{"compound": "Sn6Br5Cl7", "space_group": "Amm2", "system": "119Sn nuclear gamma resonance (NGR) spectrum", "method": "r2SCAN+rVV10", "mean isomer shift against CaSnO3 or SnO2 [mm/s]": 4.21}
{"compound": "SrMg2MnH8 (strontium magnesium manganese hydride)", "space_group": "P-3m1", "method": "r2SCAN meta-GGA", "largest spin moment within a sphere [μB]": 0.75}
{"compound": "intermetallic MgRuIn2", "space_group": "Cmcm", "method": "r2SCAN meta-GGA", "unscreened plasma energy of free electrons [eV]": 2.66, "least unscreened plasma energy over polarisations [eV]": 2.03, "lowest plasmon [eV]": 13.45, "plasmonic quality −ε1/ε2 at 633 nm": 0.05, "sunlight absorbed by an opaque piece [%]": 44, "daylight through a 10 nm film [%]": 32}
{"compound": "CeTiSbO6", "space_group": "P312", "method": "r2SCAN+U", "calculated band gap [eV]": 0.85}
{"compound": "Rb2TbSbTe4", "space_group": "P2/m", "method": "r2SCAN+rVV10", "distance to the next valence band [eV]": 0.23}
{"compound": "Cs2TlRuCl6", "space_group": "Fm-3m", "method": "HSE06 hybrid DFT", "sizes of the largest moments within atomic spheres (Ru) [μB]": 0.77}
{"compound": "intermetallic SrCaAl", "space_group": "Cmcm", "method": "r2SCAN meta-GGA", "energy of formation [eV per atom]": -0.15}
{"compound": "BaLaAuSe3 (barium lanthanum gold selenide)", "space_group": "P21/m", "method": "r2SCAN+rVV10", "calculated least direct gap with spin-orbit coupling [eV]": 0.96}